Relaxed structures from a DFT study of an adlayer of atomic N on Si/Ti-terminated Ti5Si3(0001)

They can include metastable forms and reference structures, such as a clean host or a free molecule. Learned potentials proposed many of the starting structures, and made any amorphous part.

A slab (NSi36Ti54, net moment 2.3 μB), relaxed in rev-vdW-DF2 with the first 48 atoms held:
91
Lattice="12.894 0 0 -6.447 11.1665 0 0 0 22.5" pbc="T T F"
Si 6.447 0.807 6
Si 2.525 1.458 6
Si 10.369 1.458 6
Ti 0 1.858 6
Ti 4.838 2.793 6
Ti 8.056 2.793 6
Si 0 4.529 6
Si 3.922 5.18 6
Si 8.972 5.18 6
Ti 6.447 5.58 6
Ti -1.609 6.515 6
Ti 1.609 6.515 6
Si 6.447 8.251 6
Si -2.525 8.902 6
Si 2.525 8.902 6
Ti 0 9.303 6
Ti -4.838 10.237 6
Ti 4.838 10.237 6
Ti 4.298 0 7.276
Ti 8.596 0 7.276
Ti -2.149 3.722 7.276
Ti 2.149 3.722 7.276
Ti -4.298 7.444 7.276
Ti 4.298 7.444 7.276
Ti 1.609 0.929 8.552
Ti 11.285 0.929 8.552
Ti 6.447 1.864 8.552
Si 3.922 2.264 8.552
Si 8.972 2.264 8.552
Si 0 2.915 8.552
Ti 4.838 4.651 8.552
Ti 8.056 4.651 8.552
Ti 0 5.586 8.552
Si -2.525 5.987 8.552
Si 2.525 5.987 8.552
Si 6.447 6.637 8.552
Ti -1.609 8.373 8.552
Ti 1.609 8.373 8.552
Ti 6.447 9.308 8.552
Si -3.922 9.709 8.552
Si 3.922 9.709 8.552
Si 0 10.36 8.552
Ti 4.298 0 9.829
Ti 8.596 0 9.829
Ti -2.149 3.722 9.829
Ti 2.149 3.722 9.829
Ti -4.298 7.444 9.829
Ti 4.298 7.444 9.829
Ti 0 1.824 11.029
Ti -4.867 10.255 11.029
Ti 4.868 10.255 11.029
Si 6.447 0.79 11.062
Si 2.558 1.477 11.141
Si 10.335 1.478 11.142
Ti 4.87 2.812 11.078
Ti 8.022 2.813 11.078
Si 0 4.479 11.133
Si 3.907 5.189 11.062
Si 8.986 5.188 11.062
Ti 6.447 5.542 11.078
Ti -1.586 6.529 11.088
Ti 1.586 6.528 11.086
Si 6.447 8.213 11.141
Si -2.568 8.927 11.134
Si 2.568 8.927 11.134
Ti 0 9.276 11.087
Ti 4.376 0.034 12.534
Ti 8.517 0.033 12.534
Ti 2.218 3.773 12.533
Ti 10.676 3.775 12.534
Ti 4.289 7.359 12.533
Ti 8.606 7.359 12.534
Ti 1.488 0.862 13.535
Ti 11.405 0.86 13.535
Ti 6.447 1.842 13.467
Si 0 3.014 13.479
Ti 4.821 4.661 13.466
Ti 8.075 4.662 13.467
Ti 0.001 5.628 13.482
Ti -1.574 8.353 13.484
Ti 1.574 8.352 13.482
Ti 6.445 9.447 13.535
Si -3.835 9.658 13.477
Si 3.836 9.658 13.478
Si 3.958 2.285 13.679
Si 8.938 2.284 13.676
Si 6.447 6.596 13.678
Si -2.481 6.012 13.754
Si 2.482 6.011 13.752
Si 0 10.31 13.753
N -6.444 11.164 14.345

A slab (N3Si36Ti54, net moment 1.7 μB), relaxed in rev-vdW-DF2 with the first 48 atoms held:
93
Lattice="12.894 0 0 -6.447 11.1665 0 0 0 22.5" pbc="T T F"
Si 6.447 0.807 6
Si 2.525 1.458 6
Si 10.369 1.458 6
Ti 0 1.858 6
Ti 4.838 2.793 6
Ti 8.056 2.793 6
Si 0 4.529 6
Si 3.922 5.18 6
Si 8.972 5.18 6
Ti 6.447 5.58 6
Ti -1.609 6.515 6
Ti 1.609 6.515 6
Si 6.447 8.251 6
Si -2.525 8.902 6
Si 2.525 8.902 6
Ti 0 9.303 6
Ti -4.838 10.237 6
Ti 4.838 10.237 6
Ti 4.298 0 7.276
Ti 8.596 0 7.276
Ti -2.149 3.722 7.276
Ti 2.149 3.722 7.276
Ti -4.298 7.444 7.276
Ti 4.298 7.444 7.276
Ti 1.609 0.929 8.552
Ti 11.285 0.929 8.552
Ti 6.447 1.864 8.552
Si 3.922 2.264 8.552
Si 8.972 2.264 8.552
Si 0 2.915 8.552
Ti 4.838 4.651 8.552
Ti 8.056 4.651 8.552
Ti 0 5.586 8.552
Si -2.525 5.987 8.552
Si 2.525 5.987 8.552
Si 6.447 6.637 8.552
Ti -1.609 8.373 8.552
Ti 1.609 8.373 8.552
Ti 6.447 9.308 8.552
Si -3.922 9.709 8.552
Si 3.922 9.709 8.552
Si 0 10.36 8.552
Ti 4.298 0 9.829
Ti 8.596 0 9.829
Ti -2.149 3.722 9.829
Ti 2.149 3.722 9.829
Ti -4.298 7.444 9.829
Ti 4.298 7.444 9.829
Si 6.447 0.709 11.111
Si 2.609 1.506 11.111
Si 10.284 1.507 11.112
Ti 0 1.767 11.082
Ti 4.916 2.838 11.082
Ti 7.977 2.839 11.082
Si 0 4.431 11.111
Si 3.837 5.229 11.112
Si 9.056 5.229 11.111
Ti 6.447 5.489 11.082
Ti -1.531 6.561 11.082
Ti 1.53 6.561 11.082
Si 6.447 8.153 11.111
Si -2.61 8.951 11.111
Si 2.61 8.951 11.111
Ti 0 9.211 11.082
Ti -4.917 10.283 11.082
Ti 4.916 10.283 11.082
N 0 -0.001 12.328
N 6.447 3.722 12.328
N 0 7.444 12.328
Ti 4.298 0.001 12.544
Ti -2.149 3.723 12.544
Ti 2.149 3.721 12.544
Ti -4.298 7.443 12.544
Ti 4.298 7.445 12.544
Ti 2.149 11.165 12.544
Ti 1.519 0.875 13.428
Ti 11.378 0.875 13.429
Ti 6.448 1.969 13.428
Ti 4.931 4.597 13.429
Ti 7.966 4.597 13.428
Ti 0.001 5.691 13.428
Ti -1.516 8.319 13.429
Ti 1.519 8.319 13.428
Ti 6.448 9.413 13.428
Si 3.895 2.248 13.693
Si 9.002 2.246 13.691
Si 0 2.947 13.692
Si -2.552 5.97 13.693
Si 2.555 5.969 13.691
Si 6.447 6.67 13.692
Si -3.892 9.691 13.691
Si 3.895 9.692 13.693
Si 0 10.392 13.692

A slab (N3Si36Ti54, net moment 1.2 μB), relaxed in rev-vdW-DF2 with the first 48 atoms held:
93
Lattice="12.894 0 0 -6.447 11.1665 0 0 0 22.5" pbc="T T F"
Si 6.447 0.807 6
Si 2.525 1.458 6
Si 10.369 1.458 6
Ti 0 1.858 6
Ti 4.838 2.793 6
Ti 8.056 2.793 6
Si 0 4.529 6
Si 3.922 5.18 6
Si 8.972 5.18 6
Ti 6.447 5.58 6
Ti -1.609 6.515 6
Ti 1.609 6.515 6
Si 6.447 8.251 6
Si -2.525 8.902 6
Si 2.525 8.902 6
Ti 0 9.303 6
Ti -4.838 10.237 6
Ti 4.838 10.237 6
Ti 4.298 0 7.276
Ti 8.596 0 7.276
Ti -2.149 3.722 7.276
Ti 2.149 3.722 7.276
Ti -4.298 7.444 7.276
Ti 4.298 7.444 7.276
Ti 1.609 0.929 8.552
Ti 11.285 0.929 8.552
Ti 6.447 1.864 8.552
Si 3.922 2.264 8.552
Si 8.972 2.264 8.552
Si 0 2.915 8.552
Ti 4.838 4.651 8.552
Ti 8.056 4.651 8.552
Ti 0 5.586 8.552
Si -2.525 5.987 8.552
Si 2.525 5.987 8.552
Si 6.447 6.637 8.552
Ti -1.609 8.373 8.552
Ti 1.609 8.373 8.552
Ti 6.447 9.308 8.552
Si -3.922 9.709 8.552
Si 3.922 9.709 8.552
Si 0 10.36 8.552
Ti 4.298 0 9.829
Ti 8.596 0 9.829
Ti -2.149 3.722 9.829
Ti 2.149 3.722 9.829
Ti -4.298 7.444 9.829
Ti 4.298 7.444 9.829
Ti 4.878 2.817 11.024
Ti 8.016 2.816 11.025
Si 0 4.467 11.046
Ti 6.447 5.534 11.024
Si -2.579 8.933 11.045
Si 2.578 8.933 11.046
Si 2.605 1.504 11.148
Si 10.288 1.504 11.148
Ti -0.001 1.773 11.106
Ti -1.537 6.557 11.081
Ti 1.536 6.558 11.081
Si 6.447 8.159 11.148
Ti 0 9.219 11.081
Ti -4.912 10.28 11.107
Ti 4.911 10.28 11.106
Si 6.447 0.74 11.179
Si 3.865 5.213 11.179
Si 9.029 5.213 11.179
N 0 0 12.342
N 0 7.444 12.319
Ti -2.02 3.742 12.54
Ti 2.021 3.741 12.54
Ti -4.217 7.548 12.538
Ti 4.217 7.546 12.539
Ti -2.198 11.044 12.538
Ti 2.196 11.045 12.54
Ti 1.509 0.871 13.45
Si 3.827 2.209 13.45
Si 9.071 2.207 13.448
Ti 0 5.695 13.43
Si 6.448 6.747 13.45
Ti -1.514 8.319 13.43
Ti 1.515 8.319 13.43
Ti 6.447 9.424 13.45
Ti 11.384 0.872 13.451
Ti 6.444 2.006 13.545
Ti 4.964 4.579 13.541
Ti 7.931 4.583 13.545
Si -2.553 5.971 13.665
Si 2.555 5.969 13.665
Si -0.001 10.392 13.665
Si 0 2.901 13.846
Si -3.934 9.716 13.847
Si 3.934 9.716 13.846
N 6.452 3.719 14.36

A slab (N6Si36Ti54, net moment 1.2 μB), relaxed in rev-vdW-DF2 with the first 48 atoms held:
96
Lattice="12.894 0 0 -6.447 11.1665 0 0 0 22.5" pbc="T T F"
Si 6.447 0.807 6
Si 2.525 1.458 6
Si 10.369 1.458 6
Ti 0 1.858 6
Ti 4.838 2.793 6
Ti 8.056 2.793 6
Si 0 4.529 6
Si 3.922 5.18 6
Si 8.972 5.18 6
Ti 6.447 5.58 6
Ti -1.609 6.515 6
Ti 1.609 6.515 6
Si 6.447 8.251 6
Si -2.525 8.902 6
Si 2.525 8.902 6
Ti 0 9.303 6
Ti -4.838 10.237 6
Ti 4.838 10.237 6
Ti 4.298 0 7.276
Ti 8.596 0 7.276
Ti -2.149 3.722 7.276
Ti 2.149 3.722 7.276
Ti -4.298 7.444 7.276
Ti 4.298 7.444 7.276
Ti 1.609 0.929 8.552
Ti 11.285 0.929 8.552
Ti 6.447 1.864 8.552
Si 3.922 2.264 8.552
Si 8.972 2.264 8.552
Si 0 2.915 8.552
Ti 4.838 4.651 8.552
Ti 8.056 4.651 8.552
Ti 0 5.586 8.552
Si -2.525 5.987 8.552
Si 2.525 5.987 8.552
Si 6.447 6.637 8.552
Ti -1.609 8.373 8.552
Ti 1.609 8.373 8.552
Ti 6.447 9.308 8.552
Si -3.922 9.709 8.552
Si 3.922 9.709 8.552
Si 0 10.36 8.552
Ti 4.298 0 9.829
Ti 8.596 0 9.829
Ti -2.149 3.722 9.829
Ti 2.149 3.722 9.829
Ti -4.298 7.444 9.829
Ti 4.298 7.444 9.829
Si 6.447 0.706 11.116
Si 2.618 1.508 11.115
Si 10.296 1.5 11.096
Ti 0.014 1.762 11.062
Ti 4.92 2.838 11.068
Ti 7.976 2.84 11.065
Si -0.001 4.443 11.093
Si 3.846 5.227 11.085
Si 9.059 5.233 11.111
Ti 6.45 5.483 11.068
Ti -1.535 6.566 11.076
Ti 1.521 6.578 11.057
Si 6.451 8.152 11.097
Si -2.605 8.948 11.091
Si 2.614 8.954 11.113
Ti -0.001 9.213 11.073
Ti -4.919 10.282 11.074
Ti 4.923 10.274 11.074
N 0.003 0.005 12.292
N 6.461 3.712 12.285
N 0.001 7.448 12.293
Ti 8.592 0.007 12.516
Ti 2.159 3.732 12.501
Ti 10.731 3.714 12.501
Ti 4.312 7.444 12.515
Ti -4.285 7.464 12.535
Ti -2.145 11.14 12.535
Ti 4.93 4.594 13.41
Ti -1.528 8.331 13.421
Ti 6.447 9.406 13.42
Ti 1.445 0.882 13.555
Ti 11.469 0.879 13.561
Ti 6.49 2.04 13.552
Si 3.882 2.228 13.64
Ti 7.928 4.523 13.552
Ti 0.046 5.775 13.559
Ti 1.483 8.261 13.553
Si 3.88 9.689 13.649
Si 9.081 2.197 13.718
Si 0.001 3.045 13.682
Si 2.636 5.933 13.7
Si -2.562 5.96 13.653
Si 6.459 6.682 13.653
Si -3.888 9.693 13.689
Si 0.007 10.41 13.662
N 0.012 1.488 14.65
N 7.722 2.986 14.656
N 1.283 6.72 14.654

A slab (N6Si36Ti54, net moment 1.2 μB), relaxed in rev-vdW-DF2 with the first 48 atoms held:
96
Lattice="12.894 0 0 -6.447 11.1665 0 0 0 22.5" pbc="T T F"
Si 6.447 0.807 6
Si 2.525 1.458 6
Si 10.369 1.458 6
Ti 0 1.858 6
Ti 4.838 2.793 6
Ti 8.056 2.793 6
Si 0 4.529 6
Si 3.922 5.18 6
Si 8.972 5.18 6
Ti 6.447 5.58 6
Ti -1.609 6.515 6
Ti 1.609 6.515 6
Si 6.447 8.251 6
Si -2.525 8.902 6
Si 2.525 8.902 6
Ti 0 9.303 6
Ti -4.838 10.237 6
Ti 4.838 10.237 6
Ti 4.298 0 7.276
Ti 8.596 0 7.276
Ti -2.149 3.722 7.276
Ti 2.149 3.722 7.276
Ti -4.298 7.444 7.276
Ti 4.298 7.444 7.276
Ti 1.609 0.929 8.552
Ti 11.285 0.929 8.552
Ti 6.447 1.864 8.552
Si 3.922 2.264 8.552
Si 8.972 2.264 8.552
Si 0 2.915 8.552
Ti 4.838 4.651 8.552
Ti 8.056 4.651 8.552
Ti 0 5.586 8.552
Si -2.525 5.987 8.552
Si 2.525 5.987 8.552
Si 6.447 6.637 8.552
Ti -1.609 8.373 8.552
Ti 1.609 8.373 8.552
Ti 6.447 9.308 8.552
Si -3.922 9.709 8.552
Si 3.922 9.709 8.552
Si 0 10.36 8.552
Ti 4.298 0 9.829
Ti 8.596 0 9.829
Ti -2.149 3.722 9.829
Ti 2.149 3.722 9.829
Ti -4.298 7.444 9.829
Ti 4.298 7.444 9.829
Si 6.447 0.726 11.081
Si 2.615 1.511 11.121
Si 10.277 1.512 11.121
Ti -0.001 1.76 11.062
Ti 4.914 2.847 11.068
Ti 7.978 2.847 11.068
Si -0.001 4.448 11.081
Si 3.831 5.234 11.121
Si 9.062 5.234 11.121
Ti 6.446 5.482 11.062
Ti -1.533 6.569 11.068
Ti 1.531 6.569 11.068
Si 6.447 8.17 11.081
Si -2.616 8.957 11.121
Si 2.615 8.956 11.121
Ti -0.001 9.205 11.062
Ti -4.915 10.291 11.068
Ti 4.914 10.291 11.068
N 0 0.011 12.287
N 6.447 3.734 12.287
N 0 7.456 12.287
Ti 4.329 0.009 12.52
Ti 8.564 0.007 12.519
Ti -2.118 3.731 12.52
Ti 2.117 3.73 12.519
Ti 4.329 7.453 12.52
Ti 8.564 7.452 12.519
Ti 6.447 1.965 13.415
Ti 0 5.688 13.415
Ti 6.447 9.41 13.415
Ti 11.46 0.875 13.55
Ti 5.013 4.597 13.55
Ti -1.434 8.319 13.55
Ti 1.435 0.875 13.551
Si 3.867 2.249 13.636
Si 9.028 2.248 13.634
Ti 7.882 4.597 13.551
Si -2.58 5.972 13.637
Si 2.581 5.97 13.635
Ti 1.435 8.32 13.551
Si -3.866 9.692 13.634
Si 3.867 9.694 13.636
Si -0.001 3.036 13.749
Si 6.446 6.758 13.75
Si -0.001 10.48 13.75
N 0 1.456 14.665
N 6.447 5.178 14.666
N 0 8.9 14.666

A slab (N9Si36Ti54, net moment 1.1 μB), relaxed in rev-vdW-DF2 with the first 48 atoms held:
99
Lattice="12.894 0 0 -6.447 11.1665 0 0 0 22.5" pbc="T T F"
Si 6.447 0.807 6
Si 2.525 1.458 6
Si 10.369 1.458 6
Ti 0 1.858 6
Ti 4.838 2.793 6
Ti 8.056 2.793 6
Si 0 4.529 6
Si 3.922 5.18 6
Si 8.972 5.18 6
Ti 6.447 5.58 6
Ti -1.609 6.515 6
Ti 1.609 6.515 6
Si 6.447 8.251 6
Si -2.525 8.902 6
Si 2.525 8.902 6
Ti 0 9.303 6
Ti -4.838 10.237 6
Ti 4.838 10.237 6
Ti 4.298 0 7.276
Ti 8.596 0 7.276
Ti -2.149 3.722 7.276
Ti 2.149 3.722 7.276
Ti -4.298 7.444 7.276
Ti 4.298 7.444 7.276
Ti 1.609 0.929 8.552
Ti 11.285 0.929 8.552
Ti 6.447 1.864 8.552
Si 3.922 2.264 8.552
Si 8.972 2.264 8.552
Si 0 2.915 8.552
Ti 4.838 4.651 8.552
Ti 8.056 4.651 8.552
Ti 0 5.586 8.552
Si -2.525 5.987 8.552
Si 2.525 5.987 8.552
Si 6.447 6.637 8.552
Ti -1.609 8.373 8.552
Ti 1.609 8.373 8.552
Ti 6.447 9.308 8.552
Si -3.922 9.709 8.552
Si 3.922 9.709 8.552
Si 0 10.36 8.552
Ti 4.298 0 9.829
Ti 8.596 0 9.829
Ti -2.149 3.722 9.829
Ti 2.149 3.722 9.829
Ti -4.298 7.444 9.829
Ti 4.298 7.444 9.829
Si 2.537 1.48 10.925
Si 6.448 0.699 11.036
Ti -0.019 1.805 11.032
Ti 4.938 2.824 11.021
Ti 7.99 2.84 11.041
Si 6.444 8.228 10.954
Ti -4.968 10.317 11.034
Ti 4.913 10.31 11.041
Si 10.278 1.512 11.072
Si 0.022 4.447 11.115
Si 3.862 5.228 11.113
Ti 6.457 5.482 11.118
Ti -1.522 6.581 11.085
Ti 1.541 6.568 11.08
Ti -0.003 9.209 11.094
Si 9.076 5.266 11.162
Si 2.663 8.93 11.235
Si -2.669 8.991 11.203
N -0.026 0.102 12.213
N 6.55 3.724 12.229
N 0.008 7.458 12.337
Ti 8.547 0.017 12.456
Ti 2.369 3.462 12.528
Ti 10.739 3.716 12.5
Ti 4.174 0.35 12.552
Ti 4.688 7.404 12.657
Ti 8.231 7.428 12.697
N 4.401 2.423 12.943
Ti 4.904 4.341 13.422
Ti 6.42 9.577 13.421
Ti 11.429 0.916 13.518
Ti 6.482 2.019 13.521
Ti 8.027 4.403 13.538
Ti 0.076 5.733 13.53
Si 2.746 5.838 13.53
Ti -1.49 8.346 13.535
Si -3.823 9.731 13.501
Si 3.792 9.68 13.531
Ti 1.397 0.884 13.554
Si 0.045 3.058 13.621
Si -2.625 5.973 13.591
Si -0.106 10.555 13.589
Si 9.101 2.133 13.687
Ti 1.363 8.264 13.716
N 6.446 7.796 13.919
Si 6.425 6.135 14.242
Si 3.622 2.158 14.547
N -0.042 1.483 14.629
N 7.745 2.876 14.649
N 1.454 6.521 14.57
N -0.13 9.09 14.629

A slab (N9Si36Ti54, net moment 1.3 μB), relaxed in rev-vdW-DF2 with the first 48 atoms held:
99
Lattice="12.894 0 0 -6.447 11.1665 0 0 0 22.5" pbc="T T F"
Si 6.447 0.807 6
Si 2.525 1.458 6
Si 10.369 1.458 6
Ti 0 1.858 6
Ti 4.838 2.793 6
Ti 8.056 2.793 6
Si 0 4.529 6
Si 3.922 5.18 6
Si 8.972 5.18 6
Ti 6.447 5.58 6
Ti -1.609 6.515 6
Ti 1.609 6.515 6
Si 6.447 8.251 6
Si -2.525 8.902 6
Si 2.525 8.902 6
Ti 0 9.303 6
Ti -4.838 10.237 6
Ti 4.838 10.237 6
Ti 4.298 0 7.276
Ti 8.596 0 7.276
Ti -2.149 3.722 7.276
Ti 2.149 3.722 7.276
Ti -4.298 7.444 7.276
Ti 4.298 7.444 7.276
Ti 1.609 0.929 8.552
Ti 11.285 0.929 8.552
Ti 6.447 1.864 8.552
Si 3.922 2.264 8.552
Si 8.972 2.264 8.552
Si 0 2.915 8.552
Ti 4.838 4.651 8.552
Ti 8.056 4.651 8.552
Ti 0 5.586 8.552
Si -2.525 5.987 8.552
Si 2.525 5.987 8.552
Si 6.447 6.637 8.552
Ti -1.609 8.373 8.552
Ti 1.609 8.373 8.552
Ti 6.447 9.308 8.552
Si -3.922 9.709 8.552
Si 3.922 9.709 8.552
Si 0 10.36 8.552
Ti 4.298 0 9.829
Ti 8.596 0 9.829
Ti -2.149 3.722 9.829
Ti 2.149 3.722 9.829
Ti -4.298 7.444 9.829
Ti 4.298 7.444 9.829
Si 2.538 1.48 10.923
Si 6.445 0.702 11.037
Ti -0.019 1.789 11.03
Ti 4.933 2.824 11.027
Si 6.444 8.222 10.955
Ti -4.969 10.316 11.028
Ti 4.91 10.3 11.042
Si 10.279 1.507 11.087
Ti 7.994 2.838 11.052
Si 3.86 5.231 11.115
Ti 6.456 5.486 11.113
Ti -1.522 6.577 11.077
Ti 1.529 6.565 11.073
Ti -0.008 9.212 11.091
Si 0.025 4.418 11.175
Si 9.072 5.268 11.169
Si 2.653 8.927 11.237
Si -2.665 8.988 11.201
N -0.027 0.071 12.124
N 6.55 3.724 12.234
N 0.004 7.46 12.33
Ti 8.539 0.028 12.456
Ti 4.182 0.352 12.54
Ti 2.395 3.458 12.54
Ti 10.708 3.715 12.513
Ti 4.705 7.391 12.665
Ti 8.212 7.428 12.702
N 4.387 2.435 12.945
Si 0.048 3.118 13.422
Ti 4.917 4.356 13.423
Si -3.796 9.719 13.443
Ti 6.465 2.019 13.537
Ti 8.013 4.405 13.547
Ti 0.062 5.745 13.527
Si 2.753 5.832 13.541
Ti -1.492 8.343 13.529
Si 3.754 9.649 13.471
Ti 6.419 9.63 13.507
Ti 1.375 0.814 13.592
Ti 11.439 0.824 13.557
Si -2.639 5.978 13.586
Si -0.108 10.553 13.593
Si 9.099 2.13 13.733
Ti 1.356 8.262 13.709
N 6.438 7.81 13.932
Si 6.429 6.155 14.279
Si 3.649 2.129 14.566
N 1.458 6.52 14.563
N -0.137 9.087 14.627
N -0.05 0.25 14.652
N 7.728 2.878 14.663

A slab (N9Si36Ti54, net moment 1.1 μB), relaxed in rev-vdW-DF2 with the first 48 atoms held:
99
Lattice="12.894 0 0 -6.447 11.1665 0 0 0 22.5" pbc="T T F"
Si 6.447 0.807 6
Si 2.525 1.458 6
Si 10.369 1.458 6
Ti 0 1.858 6
Ti 4.838 2.793 6
Ti 8.056 2.793 6
Si 0 4.529 6
Si 3.922 5.18 6
Si 8.972 5.18 6
Ti 6.447 5.58 6
Ti -1.609 6.515 6
Ti 1.609 6.515 6
Si 6.447 8.251 6
Si -2.525 8.902 6
Si 2.525 8.902 6
Ti 0 9.303 6
Ti -4.838 10.237 6
Ti 4.838 10.237 6
Ti 4.298 0 7.276
Ti 8.596 0 7.276
Ti -2.149 3.722 7.276
Ti 2.149 3.722 7.276
Ti -4.298 7.444 7.276
Ti 4.298 7.444 7.276
Ti 1.609 0.929 8.552
Ti 11.285 0.929 8.552
Ti 6.447 1.864 8.552
Si 3.922 2.264 8.552
Si 8.972 2.264 8.552
Si 0 2.915 8.552
Ti 4.838 4.651 8.552
Ti 8.056 4.651 8.552
Ti 0 5.586 8.552
Si -2.525 5.987 8.552
Si 2.525 5.987 8.552
Si 6.447 6.637 8.552
Ti -1.609 8.373 8.552
Ti 1.609 8.373 8.552
Ti 6.447 9.308 8.552
Si -3.922 9.709 8.552
Si 3.922 9.709 8.552
Si 0 10.36 8.552
Ti 4.298 0 9.829
Ti 8.596 0 9.829
Ti -2.149 3.722 9.829
Ti 2.149 3.722 9.829
Ti -4.298 7.444 9.829
Ti 4.298 7.444 9.829
Si 6.462 8.203 11.047
Si -2.567 8.919 11.01
Ti 4.911 10.318 11.034
Si 6.418 0.714 11.104
Si 2.596 1.491 11.087
Si 10.271 1.525 11.093
Ti -0.014 1.795 11.065
Ti 4.905 2.845 11.105
Ti 7.962 2.85 11.089
Si 0.005 4.456 11.078
Si 3.867 5.227 11.141
Si 9.072 5.239 11.114
Ti 6.467 5.517 11.127
Ti -1.5 6.559 11.064
Ti 1.567 6.568 11.078
Ti 0.029 9.195 11.062
Ti -4.934 10.305 11.081
Si 2.637 8.962 11.168
N -0.029 0.063 12.26
N 0.045 7.44 12.314
N 6.434 3.749 12.355
Ti 8.591 0.054 12.495
Ti -2.142 3.71 12.506
Ti 2.108 3.695 12.457
Ti -4.214 7.526 12.479
Ti 4.415 7.497 12.502
Ti -2.289 11.007 12.503
Ti 6.356 9.464 13.377
Ti 11.406 0.917 13.545
Ti 6.386 1.99 13.536
Ti 7.944 4.633 13.54
Ti 0.114 5.715 13.541
Ti -1.421 8.318 13.515
Ti 1.379 0.864 13.579
Si 3.771 2.123 13.598
Si 2.748 5.894 13.605
Si -2.538 5.952 13.604
Si 3.814 9.71 13.624
Si -0.043 10.517 13.6
Si 9 2.259 13.679
Si -0.013 3.044 13.721
Ti 1.418 8.249 13.709
Ti 5.093 4.5 13.781
Si 6.55 6.895 13.809
Si -4.012 9.631 13.994
N 7.698 8.249 14.175
N 5.072 2.804 14.644
N 1.419 6.552 14.624
N -0.072 9.044 14.629
N -0.049 1.478 14.665
N 6.615 5.39 14.685

A slab (N9Si36Ti54, net moment 1.2 μB), relaxed in rev-vdW-DF2 with the first 48 atoms held:
99
Lattice="12.894 0 0 -6.447 11.1665 0 0 0 22.5" pbc="T T F"
Si 6.447 0.807 6
Si 2.525 1.458 6
Si 10.369 1.458 6
Ti 0 1.858 6
Ti 4.838 2.793 6
Ti 8.056 2.793 6
Si 0 4.529 6
Si 3.922 5.18 6
Si 8.972 5.18 6
Ti 6.447 5.58 6
Ti -1.609 6.515 6
Ti 1.609 6.515 6
Si 6.447 8.251 6
Si -2.525 8.902 6
Si 2.525 8.902 6
Ti 0 9.303 6
Ti -4.838 10.237 6
Ti 4.838 10.237 6
Ti 4.298 0 7.276
Ti 8.596 0 7.276
Ti -2.149 3.722 7.276
Ti 2.149 3.722 7.276
Ti -4.298 7.444 7.276
Ti 4.298 7.444 7.276
Ti 1.609 0.929 8.552
Ti 11.285 0.929 8.552
Ti 6.447 1.864 8.552
Si 3.922 2.264 8.552
Si 8.972 2.264 8.552
Si 0 2.915 8.552
Ti 4.838 4.651 8.552
Ti 8.056 4.651 8.552
Ti 0 5.586 8.552
Si -2.525 5.987 8.552
Si 2.525 5.987 8.552
Si 6.447 6.637 8.552
Ti -1.609 8.373 8.552
Ti 1.609 8.373 8.552
Ti 6.447 9.308 8.552
Si -3.922 9.709 8.552
Si 3.922 9.709 8.552
Si 0 10.36 8.552
Ti 4.298 0 9.829
Ti 8.596 0 9.829
Ti -2.149 3.722 9.829
Ti 2.149 3.722 9.829
Ti -4.298 7.444 9.829
Ti 4.298 7.444 9.829
Si 10.345 1.477 10.935
Si 6.465 0.732 11.104
Si 2.607 1.495 11.056
Ti 0.013 1.739 11.072
Ti 4.908 2.847 11.07
Ti 7.966 2.859 11.122
Si -0.022 4.426 11.109
Si 3.844 5.227 11.071
Ti 6.449 5.49 11.07
Ti -1.514 6.564 11.077
Ti 1.545 6.579 11.096
Si 6.459 8.162 11.073
Si -2.581 8.936 11.074
Ti 0.021 9.208 11.069
Ti -4.877 10.263 11.057
Ti 4.963 10.289 11.055
Si 9.085 5.224 11.164
Si 2.635 9.022 11.231
N 6.395 3.758 12.323
N 0.023 7.442 12.329
N -6.362 11.142 12.258
Ti 2.132 3.73 12.419
Ti 4.294 7.431 12.458
Ti -4.284 7.487 12.501
Ti -2.151 11.149 12.453
Ti 8.798 0.387 12.694
Ti 10.524 3.409 12.683
Ti 6.499 9.407 13.391
Ti 1.5 0.868 13.537
Ti 6.267 2.018 13.517
Ti 7.848 4.757 13.522
Ti 0.061 5.703 13.545
Ti -1.441 8.355 13.529
Si 3.862 9.634 13.533
Ti 11.595 0.784 13.598
Si 3.744 2.19 13.618
Si 0.022 3.023 13.614
Si -2.589 5.895 13.552
Si 0.055 10.568 13.578
Ti 5.023 4.555 13.733
Si 2.654 5.885 13.663
Si 6.429 6.85 13.652
Ti 1.403 8.228 13.711
Si -3.845 9.686 13.685
N 9.957 1.651 13.897
Si 8.572 2.534 14.312
N 0.125 1.52 14.649
N -0.068 9.111 14.604
N 5.027 2.872 14.656
N 6.477 5.384 14.672
N 1.325 6.555 14.666
